Simulation summary

- amorphous InGaZnO$_4$, O atom (bonded to 1 In, 2 Ga and 1 Zn; 2.89 Å from the defect) at an O vacancy (charge 0; the missing O was bonded to 2 In, 1 Ga and 1 Zn; nearest metals In at 1.8 Å, Zn at 1.9 Å, Ga at 2.2 Å, In at 2.7 Å and Zn at 3.2 Å): LAK on r2SCAN geometries (remark: such values missed their lab check; a learned potential made the glass) quadrupole coupling C_Q of ¹⁷O -2.65 MHz